Computed values

gaseous Si(NHtBu), name: (tert-butylamido)silicon by G0W0@ωB97X-D3(BJ)//ωB97X-D3(BJ) (remark: not checked against measurements) => electron binding energy of occupied level 1, numbered downward from the highest with degenerate levels taken together 6.6 eV, electron binding energy of occupied level 2, numbered downward from the highest with degenerate levels taken together 9.9 eV, electron binding energy of occupied level 3, numbered downward from the highest with degenerate levels taken together 9.9 eV, electron binding energy of occupied level 4, numbered downward from the highest with degenerate levels taken together 10.6 eV, electron binding energy of occupied level 5, numbered downward from the highest with degenerate levels taken together 12.2 eV, electron binding energy of occupied level 6, numbered downward from the highest with degenerate levels taken together 12.5 eV
gaseous GaMe3(OMe2), name: (dimethyl ether)trimethylgallium by G0W0@ωB97X-D3(BJ)//ωB97X-D3(BJ) => electron binding energy of occupied level 1, numbered downward from the highest with degenerate levels taken together 9.1 eV
gaseous FeCl2, name: iron dichloride by G0W0@ωB97X-D3(BJ)//ωB97X-D3(BJ) (remark: not checked against measurements) => electron binding energy of occupied level 1, numbered downward from the highest with degenerate levels taken together 10.6 eV, electron binding energy of occupied level 2, numbered downward from the highest with degenerate levels taken together 11.4 eV, electron binding energy of occupied level 3, numbered downward from the highest with degenerate levels taken together 11.9 eV, electron binding energy of occupied level 4, numbered downward from the highest with degenerate levels taken together 12.1 eV, electron binding energy of occupied level 5, numbered downward from the highest with degenerate levels taken together 12.2 eV, electron binding energy of occupied level 6, numbered downward from the highest with degenerate levels taken together 12.5 eV
gaseous RuO2I2, name: diiododioxoruthenium by G0W0@ωB97X-D3(BJ)//ωB97X-D3(BJ) (remark: not checked against measurements) => electron binding energy of occupied level 1, numbered downward from the highest with degenerate levels taken together 9.6 eV, electron binding energy of occupied level 2, numbered downward from the highest with degenerate levels taken together 9.7 eV, electron binding energy of occupied level 3, numbered downward from the highest with degenerate levels taken together 10.1 eV, electron binding energy of occupied level 4, numbered downward from the highest with degenerate levels taken together 10.6 eV, electron binding energy of occupied level 5, numbered downward from the highest with degenerate levels taken together 12.0 eV, electron binding energy of occupied level 6, numbered downward from the highest with degenerate levels taken together 12.2 eV
gaseous SnH2(OMe), name: dihydrido(methoxo)tin by G0W0@ωB97X-D3(BJ)//ωB97X-D3(BJ) (remark: not checked against measurements) => electron binding energy of occupied level 1, numbered downward from the highest with degenerate levels taken together 8.4 eV, electron binding energy of occupied level 2, numbered downward from the highest with degenerate levels taken together 10.3 eV, electron binding energy of occupied level 3, numbered downward from the highest with degenerate levels taken together 10.7 eV, electron binding energy of occupied level 4, numbered downward from the highest with degenerate levels taken together 11.1 eV, electron binding energy of occupied level 5, numbered downward from the highest with degenerate levels taken together 11.7 eV, electron binding energy of occupied level 6, numbered downward from the highest with degenerate levels taken together 12.2 eV
gaseous (SiCl3)2O, name: hexachlorodisiloxane by G0W0@ωB97X-D3(BJ)//ωB97X-D3(BJ) => electron binding energy of occupied level 1, numbered downward from the highest with degenerate levels taken together 12.2 eV, electron binding energy of occupied level 2, numbered downward from the highest with degenerate levels taken together 12.3 eV, electron binding energy of occupied level 3, numbered downward from the highest with degenerate levels taken together 12.4 eV, electron binding energy of occupied level 4, numbered downward from the highest with degenerate levels taken together 13.1 eV, electron binding energy of occupied level 5, numbered downward from the highest with degenerate levels taken together 13.3 eV, electron binding energy of occupied level 6, numbered downward from the highest with degenerate levels taken together 13.6 eV
gaseous SiHF2Br, name: bromodifluorosilane by G0W0@ωB97X-D3(BJ)//ωB97X-D3(BJ) => electron binding energy of occupied level 1, numbered downward from the highest with degenerate levels taken together 11.8 eV, electron binding energy of occupied level 2, numbered downward from the highest with degenerate levels taken together 11.9 eV, electron binding energy of occupied level 3, numbered downward from the highest with degenerate levels taken together 13.4 eV, electron binding energy of occupied level 4, numbered downward from the highest with degenerate levels taken together 15.4 eV, electron binding energy of occupied level 5, numbered downward from the highest with degenerate levels taken together 16.1 eV, electron binding energy of occupied level 6, numbered downward from the highest with degenerate levels taken together 16.4 eV
gaseous PCl2(OEt), name: dichloro(ethoxy)phosphine by G0W0@ωB97X-D3(BJ)//ωB97X-D3(BJ) => electron binding energy of occupied level 1, numbered downward from the highest with degenerate levels taken together 10.2 eV, electron binding energy of occupied level 2, numbered downward from the highest with degenerate levels taken together 11.4 eV, electron binding energy of occupied level 3, numbered downward from the highest with degenerate levels taken together 11.8 eV, electron binding energy of occupied level 4, numbered downward from the highest with degenerate levels taken together 12.1 eV, electron binding energy of occupied level 5, numbered downward from the highest with degenerate levels taken together 13.0 eV, electron binding energy of occupied level 6, numbered downward from the highest with degenerate levels taken together 13.2 eV
gaseous AsCl2(SMe), name: dichloro(methanethiolato)arsine by G0W0@ωB97X-D3(BJ)//ωB97X-D3(BJ) => electron binding energy of occupied level 1, numbered downward from the highest with degenerate levels taken together 9.8 eV, electron binding energy of occupied level 2, numbered downward from the highest with degenerate levels taken together 10.2 eV, electron binding energy of occupied level 3, numbered downward from the highest with degenerate levels taken together 11.5 eV, electron binding energy of occupied level 4, numbered downward from the highest with degenerate levels taken together 11.9 eV, electron binding energy of occupied level 5, numbered downward from the highest with degenerate levels taken together 12.8 eV, electron binding energy of occupied level 6, numbered downward from the highest with degenerate levels taken together 14.2 eV
gaseous SiMe3(NEt2), name: (diethylamino)trimethylsilane by G0W0@ωB97X-D3(BJ)//ωB97X-D3(BJ) => electron binding energy of occupied level 1, numbered downward from the highest with degenerate levels taken together 8.1 eV, electron binding energy of occupied level 2, numbered downward from the highest with degenerate levels taken together 10.8 eV, electron binding energy of occupied level 3, numbered downward from the highest with degenerate levels taken together 11.4 eV, electron binding energy of occupied level 4, numbered downward from the highest with degenerate levels taken together 12.2 eV, electron binding energy of occupied level 5, numbered downward from the highest with degenerate levels taken together 12.9 eV, electron binding energy of occupied level 6, numbered downward from the highest with degenerate levels taken together 13.5 eV
gaseous CoF2Cl, name: chlorodifluorocobalt by G0W0@ωB97X-D3(BJ)//ωB97X-D3(BJ) (remark: not checked against measurements) => electron binding energy of occupied level 1, numbered downward from the highest with degenerate levels taken together 12.6 eV, electron binding energy of occupied level 2, numbered downward from the highest with degenerate levels taken together 12.7 eV, electron binding energy of occupied level 3, numbered downward from the highest with degenerate levels taken together 12.9 eV, electron binding energy of occupied level 4, numbered downward from the highest with degenerate levels taken together 13.0 eV, electron binding energy of occupied level 5, numbered downward from the highest with degenerate levels taken together 13.3 eV, electron binding energy of occupied level 6, numbered downward from the highest with degenerate levels taken together 14.4 eV
gaseous [Al(NMe2)3]2, name: tris(dimethylamido)aluminium dimer by G0W0@ωB97X-D3(BJ)//ωB97X-D3(BJ) => electron binding energy of occupied level 1, numbered downward from the highest with degenerate levels taken together 7.7 eV
gaseous WCl4(NH2), name: amidotetrachlorotungsten by G0W0@ωB97X-D3(BJ)//ωB97X-D3(BJ) (remark: not checked against measurements) => electron binding energy of occupied level 1, numbered downward from the highest with degenerate levels taken together 8.6 eV, electron binding energy of occupied level 2, numbered downward from the highest with degenerate levels taken together 11.1 eV, electron binding energy of occupied level 3, numbered downward from the highest with degenerate levels taken together 11.1 eV, electron binding energy of occupied level 4, numbered downward from the highest with degenerate levels taken together 11.4 eV, electron binding energy of occupied level 5, numbered downward from the highest with degenerate levels taken together 11.7 eV, electron binding energy of occupied level 6, numbered downward from the highest with degenerate levels taken together 11.8 eV
gaseous GeCpCl3, name: trichloro(cyclopentadienyl)germane by G0W0@ωB97X-D3(BJ)//ωB97X-D3(BJ) => electron binding energy of occupied level 1, numbered downward from the highest with degenerate levels taken together 9.1 eV, electron binding energy of occupied level 2, numbered downward from the highest with degenerate levels taken together 10.6 eV, electron binding energy of occupied level 3, numbered downward from the highest with degenerate levels taken together 11.8 eV, electron binding energy of occupied level 4, numbered downward from the highest with degenerate levels taken together 11.9 eV, electron binding energy of occupied level 5, numbered downward from the highest with degenerate levels taken together 12.3 eV, electron binding energy of occupied level 6, numbered downward from the highest with degenerate levels taken together 13.4 eV
gaseous GaCl3(PH3), name: trichloro(phosphine)gallium by G0W0@ωB97X-D3(BJ)//ωB97X-D3(BJ) => electron binding energy of occupied level 1, numbered downward from the highest with degenerate levels taken together 11.2 eV
gaseous PF5, name: phosphorus pentafluoride by G0W0@ωB97X-D3(BJ)//ωB97X-D3(BJ) => electron binding energy of occupied level 1, numbered downward from the highest with degenerate levels taken together 15.7 eV, electron binding energy of occupied level 2, numbered downward from the highest with degenerate levels taken together 16.4 eV, electron binding energy of occupied level 3, numbered downward from the highest with degenerate levels taken together 16.8 eV, electron binding energy of occupied level 4, numbered downward from the highest with degenerate levels taken together 17.3 eV, electron binding energy of occupied level 5, numbered downward from the highest with degenerate levels taken together 17.8 eV, electron binding energy of occupied level 6, numbered downward from the highest with degenerate levels taken together 18.5 eV